{"compound": "Ru3V on amorphous ZrO2", "method": "r²SCAN", "remark": "a learned potential made the glass; this method failed a lab check: effective work function on HfO₂", "effective work function [eV]": 4.272}
{"compound": "interface between Co3Nb and amorphous Al2O3", "method": "r²SCAN", "remark": "a learned potential made the glass; this method failed a lab check: effective work function on HfO₂", "effective work function [eV]": 4.370}
{"compound": "interface between Ta3Be and amorphous HfO2", "method": "r²SCAN", "remark": "a learned potential made the glass; this method failed a lab check: effective work function on HfO₂", "effective work function [eV]": 3.746}
{"compound": "interface between Ti3Pt and amorphous SiO2", "method": "r²SCAN", "remark": "a learned potential made the glass", "effective work function [eV]": 3.664, "work function of the parted electrode [eV]": 3.513}
{"compound": "interface between crystalline HfTiN2 and amorphous HfO2, interfacial oxygen 2 nm⁻²", "method": "r²SCAN", "remark": "a learned potential made the glass; this method failed its lab check", "effective work function [eV]": 4.048}
{"compound": "MoTi on amorphous SiO2", "method": "r²SCAN", "remark": "a learned potential made the glass", "effective work function [eV]": 3.861, "work function of the parted electrode [eV]": 3.611, "unrelaxed work of separation [J/m²]": 2.848}
{"compound": "interface between crystalline MoWC2 and amorphous HfO2, interfacial oxygen 7 nm⁻²", "method": "r²SCAN", "remark": "a learned potential made the glass; this method failed its lab check", "effective work function [eV]": 4.465}
{"compound": "interface between In and amorphous SiO2", "method": "r²SCAN", "remark": "a learned potential made the glass", "effective work function [eV]": 3.839, "work function of the parted electrode [eV]": 3.899, "unrelaxed work of separation [J/m²]": 0.039}
{"compound": "interface between largely disordered PbPd and amorphous Al2O3, interfacial oxygen 4.5 nm⁻²", "method": "r²SCAN", "remark": "a learned potential made the glass; this method failed its lab check", "effective work function [eV]": 5.420}
{"compound": "Ti3Hf on amorphous HfO2", "method": "r²SCAN", "remark": "a learned potential made the glass; this method failed a lab check: effective work function on HfO₂", "effective work function [eV]": 3.487}
{"compound": "AlFe on amorphous HfO2", "method": "r²SCAN", "remark": "a learned potential made the glass; this method failed a lab check: effective work function on HfO₂", "effective work function [eV]": 3.508}
{"compound": "interface between crystalline Nb3HfC4 and amorphous HfO2, interfacial oxygen 4.5 nm⁻²", "method": "r²SCAN", "remark": "a learned potential made the glass; this method failed its lab check", "effective work function [eV]": 3.874}